Crystal; Space group; Case; experimental value; Theory; Remark; Result
H8As2ClF; F-43m, no. 216; -; -; vdW-DF3-opt1; doubtful; directionally averaged hole effective mass (harmonic mean) 1.026 mₑ
Sr2CN2H2; P-3m1; -; -; r2SCAN; -; directionally averaged hole effective mass (harmonic mean) 1.337 mₑ
C12H16HgN2S8; C2/m; -; -; rVV10; doubtful; directionally averaged hole effective mass (harmonic mean) 2.296 mₑ
open-framework elemental silicon (Si24); -; uniaxial strain ∥ [001]: -0.8%; unstrained Si (phase not stated): hole mass 0.56 m_e (4.2 K); GFN1-xTB (tight binding); -; "directionally averaged hole effective mass (harmonic mean) 0.453 mₑ; strain energy 0.450 meV atom⁻¹; uniaxial stress (tension positive) -0.762 GPa"
GaIn7Se4S4; P3m1, no. 156; -; -; rev-vdW-DF2; -; directionally averaged hole effective mass (harmonic mean) 0.188 mₑ
Ti2RuNiBi2; I-42d; +0.8% biaxial strain in the (001) plane; -; r2SCAN+SOC; -; "directionally averaged hole effective mass (harmonic mean) 0.692 mₑ; strain energy 1.643 meV atom⁻¹; mean in-plane stress (negative in compression) 1.691 GPa"
NaLi2Rh3S6; R-3; -0.8% uniaxial strain along [0001]; -; PBEsol; -; "directionally averaged hole effective mass (harmonic mean) 1.239 mₑ; strain energy 0.244 meV atom⁻¹; uniaxial stress (tension positive) -0.593 GPa"
CdPb2ZnO4; Imm2; at 2.5 GPa; -; LDA; doubtful; directionally averaged hole effective mass (harmonic mean) 1.144 mₑ